KRhSe2 (P-3m1), (11-20) surface, 9.6 Å film
functional: HSE06
nearest-neighbor distance averaged over all atoms: 2.617 Å
vertical distance between the film's topmost and bottommost nuclei: 8.845 Å
shortest interatomic distance: 2.352 Å

Mg-Hf-Bi compound MgHfBi (P4/nmm), (100) slab, 8.7-Å-thick slab
functional: r2SCAN
nearest-neighbor distance averaged over all atoms: 3.001 Å
vertical distance between the film's topmost and bottommost nuclei: 7.065 Å
shortest interatomic distance: 2.950 Å

calcium cobalt silicide CaCoSi (P4/nmm), (100) slab, 5.8-Å-thick slab
functional: r2SCAN
nearest-neighbor distance averaged over all atoms: 2.434 Å
vertical distance between the film's topmost and bottommost nuclei: 4.571 Å
shortest interatomic distance: 2.211 Å

WRu4Al3 (I4/mmm), (100) surface, 10.6 Å film
functional: r2SCAN
nearest-neighbor distance averaged over all atoms: 2.560 Å
vertical distance between the film's topmost and bottommost nuclei: 8.633 Å
shortest interatomic distance: 2.524 Å

Hf-Ti-Cu compound HfTiCu (I4mm), (110) slab, 10.7-Å-thick slab
functional: r2SCAN
nearest-neighbor distance averaged over all atoms: 2.621 Å
vertical distance between the film's topmost and bottommost nuclei: 8.592 Å
shortest interatomic distance: 2.521 Å

Zr-Ni-Cu-Al compound ZrNiCuAl (P-6m2), (11-20) slab, 8.3-Å-thick slab
functional: r2SCAN
nearest-neighbor distance averaged over all atoms: 2.484 Å
vertical distance between the film's topmost and bottommost nuclei: 6.262 Å
shortest interatomic distance: 2.367 Å

orthorhombic gadolinium fluoride, (010) slab, 7.0-Å-thick slab
functional: PBEsol
nearest-neighbor distance averaged over all atoms: 2.281 Å
vertical distance between the film's topmost and bottommost nuclei: 6.018 Å
shortest interatomic distance: 2.250 Å

Y-Nb-Ru compound Y3NbRu4 (P4/mmm), (110) slab, 9.3-Å-thick slab
functional: r2SCAN
nearest-neighbor distance averaged over all atoms: 2.727 Å
vertical distance between the film's topmost and bottommost nuclei: 7.452 Å
shortest interatomic distance: 2.521 Å

Ti2NbCN2 (I4mm), (100) surface, 4.6 Å film
functional: r2SCAN
nearest-neighbor distance averaged over all atoms: 2.053 Å
vertical distance between the film's topmost and bottommost nuclei: 3.136 Å
shortest interatomic distance: 1.973 Å

La-Y-Sc-In compound LaY2ScIn4 (R-3m), (10-10) slab, 7.6-Å-thick slab
functional: r2SCAN
nearest-neighbor distance averaged over all atoms: 3.138 Å
vertical distance between the film's topmost and bottommost nuclei: 6.540 Å
shortest interatomic distance: 2.998 Å

ZrO2 (zirconia), (110)-cut slab, roughly 7 Å in thickness, outermost Zr sites occupied by Hf
functional: PBEsol
nearest-neighbor distance averaged over all atoms: 1.982 Å
thickness t measured between outermost atomic centres: 5.859 Å
nearest-neighbour separation between a substitutional atom and the host film: 1.913 Å

cobalt tungsten phosphide CoWP2 (P6_3/mmc), (11-20) slab, 4.9-Å-thick slab
functional: r2SCAN
nearest-neighbor distance averaged over all atoms: 2.228 Å
vertical distance between the film's topmost and bottommost nuclei: 3.537 Å
shortest interatomic distance: 2.111 Å